Computed values

| crystal | symmetry | system | method | remark | result |
|---|---|---|---|---|---|
| AlTi2N | P6_3/mmc, hexagonal | F_i diffusion, highest TS for 2D diffusion in the (001) plane, F coordination: 3 Al + 1 Ti | DFT-r2SCAN | rough, from a coarse k-mesh | Ω_rel 6.5 Å3 |
| Al3Ni2 | P-3m1, trigonal | boron in an interstitial position, alternative low-energy site, B kicks out a host Ni atom and occupies its site, coordinated by 8 Al and 3 Ni, 0.23 Å from the nearest ideal Ni position, with host Ni displaced off-lattice | DFT-r2SCAN | rough, from a coarse k-mesh | Ω_rel -1.4 Å3 |
| Ta | Im-3m | interstitial He, in the lowest form on its migration path | DFT-r2SCAN | the same calculation in PBEsol missed its lab check | Ω_rel 5.8 Å3 |
| alpha-Al2O3 | R-3c, rhombohedral | complex of a germanium atom occupying an aluminum lattice site and interstitial oxygen, ground-state configuration in each charge state | DFT-HSE06 | not checked against measurements | relaxation volume at charge -1, Fermi level at the top of the valence band 10.3 Å3; ΔV_rel (q = -1, E_F = E_C) 2.1 Å3; strain derivative of the defect formation energy, dE_f/dε, for biaxial tension in the (001) plane, q = -1, E_F at the VBM -403 meV/%; rate of change of the formation energy with uniaxial-stress tensile strain along [100], q = -1, Fermi energy at the valence band edge, lowest value over orientations -153 meV/%; maximum strain derivative of the defect formation energy over orientations, uniaxial tension along [100], charge state -1, Fermi level at the VBM -123 meV/% |
| alpha-Co | - | platinum-vacancy complex, in the energetically most favorable arrangement on its migration route | RPBE | a rival form or path lies close; this method missed its lab check | Ω_rel 2.5 Å3 |
| GaN | - | complex of a boron atom occupying a gallium lattice site and a cadmium atom occupying a gallium lattice site, ground-state configuration in each charge state | HSEsol | not checked against measurements | relaxation volume at charge -1, Fermi level at the top of the valence band -5.0 Å3; ΔV_rel (q = -1, E_F = E_C) -10.9 Å3; strain derivative of the defect formation energy, dE_f/dε, for biaxial tension in the (001) plane, q = -1, E_F at the VBM 116 meV/%; rate of change of the formation energy with uniaxial-stress tensile strain along [100], q = -1, Fermi energy at the valence band edge, lowest value over orientations 15 meV/%; maximum strain derivative of the defect formation energy over orientations, uniaxial tension along [100], charge state -1, Fermi level at the VBM 53 meV/% |
| monoclinic HfO2 | P21/c | Ca on Hf's site next to Nb on Hf's site, in its lowest form at each charge | DFT-HSE06 | the pair may not be bound; not checked against measurements | relaxation volume at charge -3, Fermi level at the top of the valence band 11.4 Å3; ΔV_rel (q = -3, E_F = E_C) 11.2 Å3 |
| c-In2O3 | - | complex of an aluminum atom occupying an indium lattice site and a molybdenum atom occupying an indium lattice site, ground-state configuration in each charge state | DFT-HSE06 | an unsure charge correction; not checked against measurements | relaxation volume at charge +3, Fermi level at the top of the valence band -9.3 Å3; ΔV_rel (q = +3, E_F = E_C) 8.5 Å3 |
| 4H-SiC | - | complex of an aluminum atom occupying a silicon lattice site and a beryllium atom occupying a silicon lattice site, ground-state configuration in each charge state | DD-r2SCAN | the spin is unsure; not checked against measurements | defect relaxation volume for q = 0 3.4 Å3; formation energy sensitivity to equibiaxial tensile strain in the (001) plane for the defect with charge 0, ∂E_form/∂ε -71 meV/%; strain derivative of the defect formation energy for uniaxial stress along [100] (tensile strain positive), charge state 0, minimum over defect orientations -61 meV/%; rate of change of the formation energy with uniaxial-stress tensile strain along [100], q = 0, highest value over orientations -12 meV/% |
| wurtzite BeO | P63mc | interstitial Zn, in the lowest form on its migration path | DFT-PBEsol | not checked against measurements | relaxation volume at charge +2, Fermi level at the top of the valence band 16.0 Å3; ΔV_rel (q = +2, E_F = E_C) 31.4 Å3 |
| Nb | Im-3m, cubic | Cl–vacancy complex, Cl coordinated by 5 Nb | DFT-r2SCAN | rough, from a coarse k-mesh | Ω_rel 2.2 Å3 |
| bcc Fe | Im-3m, cubic | substitutional gallium atom | RPBE | this method missed its lab check | Ω_rel 5.1 Å3; slope of the defect formation energy versus biaxial strain in the (110) plane (tensile positive) -63 meV/%; slope of defect formation energy vs. axial tensile strain, uniaxial stress in the [100] direction -17 meV/% |
| monoclinic ZrO2 | - | complex of an yttrium atom occupying a zirconium lattice site and an oxygen vacancy, ground-state configuration in each charge state | DFT-HSE06 | not checked against measurements | relaxation volume at charge +1, Fermi level at the top of the valence band 4.7 Å3; ΔV_rel (q = +1, E_F = E_C) 4.1 Å3; strain derivative of the defect formation energy, dE_f/dε, for biaxial tension in the (001) plane, q = +1, E_F at the VBM -36 meV/%; strain sensitivity of the charged-state formation energy at the VBM, q = +1, uniaxial tensile stress along [100], signed per unit tensile strain -3 meV/% |
| bixbyite Sc2O3 | - | complex of a nitrogen atom occupying an oxygen lattice site and a nitrogen atom occupying an oxygen lattice site, ground-state configuration in each charge state | DFT-r2SCAN | not checked against measurements | relaxation volume at charge +3, Fermi level at the top of the valence band 11.7 Å3; ΔV_rel (q = +3, E_F = E_C) 15.7 Å3 |
| quartz (SiO2) | P3_221, trigonal | complex of a fluorine atom occupying an oxygen lattice site and a tin atom occupying a silicon lattice site, ground-state configuration in each charge state | DD-r2SCAN | not checked against measurements | relaxation volume at charge +1, Fermi level at the top of the valence band 6.3 Å3; ΔV_rel (q = +1, E_F = E_C) 27.0 Å3; strain derivative of the defect formation energy, dE_f/dε, for biaxial tension in the (001) plane, q = +1, E_F at the VBM -27 meV/%; rate of change of the formation energy with uniaxial-stress tensile strain along [100], q = +1, Fermi energy at the valence band edge, lowest value over orientations -68 meV/%; maximum strain derivative of the defect formation energy over orientations, uniaxial tension along [100], charge state +1, Fermi level at the VBM 59 meV/% |
| GaP | - | complex of a cadmium atom occupying a gallium lattice site and an oxygen atom occupying a phosphorus lattice site, ground-state configuration in each charge state | DFT-HSE06 | not checked against measurements | defect relaxation volume for q = 0 -8.0 Å3; formation energy sensitivity to equibiaxial tensile strain in the (001) plane for the defect with charge 0, ∂E_form/∂ε 50 meV/%; strain derivative of the defect formation energy for uniaxial stress along [110] (tensile strain positive), charge state 0, minimum over defect orientations 14 meV/%; rate of change of the formation energy with uniaxial-stress tensile strain along [110], q = 0, highest value over orientations 35 meV/% |
| AlLi | Fd-3m, cubic | rearranged defect that replaces one Al with N | DFT-r2SCAN | - | ΔV_rel, 256-site supercell 1.3 Å3; separation between the defect atom and its nearest Al neighbour 1.84 Å |
| Nb4N3 | I4/mmm | F trapped at a vacancy of N, the lowest of the inequivalent N sites, F next to 6 Nb | DFT-r2SCAN | rough, from a coarse k-mesh | Ω_rel 5.0 Å3 |
| Mo | Im-3m, cubic | I_i diffusion, highest saddle point for 3D diffusion, I coordinated by 8 Mo, host Mo displaced from lattice sites | DFT-r2SCAN | rough, from a coarse k-mesh | Ω_rel 32.3 Å3 |
| α-quartz GeO2 | P3121 | interstitial Cl, in the lowest form on its migration path | DFT-PBEsol | a rival form or path lies close; not checked against measurements | relaxation volume at charge -1, Fermi level at the top of the valence band 34.5 Å3; ΔV_rel (q = -1, E_F = E_C) 29.5 Å3 |
| monoclinic Ga2O3 | - | iridium atom occupying a gallium lattice site, ground-state configuration in each charge state | DFT-HSE06 | not checked against measurements | relaxation volume at charge +1, Fermi level at the top of the valence band 2.6 Å3; ΔV_rel (q = +1, E_F = E_C) 10.0 Å3 |
| rutile SnO2 | P42/mnm | Fe on Sn's site, in its lowest form at each charge | DFT-r2SCAN | not checked against measurements | relaxation volume at charge -1, Fermi level at the top of the valence band -2.1 Å3; ΔV_rel (q = -1, E_F = E_C) -10.6 Å3 |
| cubic Y2O3 | Ia-3 | Al on Y's site next to Hf on Y's site, in its lowest form at each charge | DFT-r2SCAN | not checked against measurements | relaxation volume at charge -1, Fermi level at the top of the valence band -1.4 Å3; ΔV_rel (q = -1, E_F = E_C) -5.7 Å3; (dE_f/dε_∥)_min over orientations, (001) biaxial strain, tension positive, q = -1, E_F = E_VBM -35 meV/%; maximum dE_f/dε over defect orientations for biaxial tensile strain in the (001) plane, q = -1, E_F at the VBM 61 meV/%; rate of change of the formation energy with uniaxial-stress tensile strain along [110], q = -1, Fermi energy at the valence band edge, lowest value over orientations -41 meV/%; maximum strain derivative of the defect formation energy over orientations, uniaxial tension along [110], charge state -1, Fermi level at the VBM 77 meV/% |
| ZnO | - | complex of a copper atom occupying a zinc lattice site and a gallium atom occupying a zinc lattice site, ground-state configuration in each charge state | HSEsol | not checked against measurements | defect relaxation volume for q = 0 0.8 Å3; formation energy sensitivity to equibiaxial tensile strain in the (001) plane for the defect with charge 0, ∂E_form/∂ε 2 meV/%; strain derivative of the defect formation energy for uniaxial stress along [100] (tensile strain positive), charge state 0, minimum over defect orientations -4 meV/%; rate of change of the formation energy with uniaxial-stress tensile strain along [100], q = 0, highest value over orientations 4 meV/% |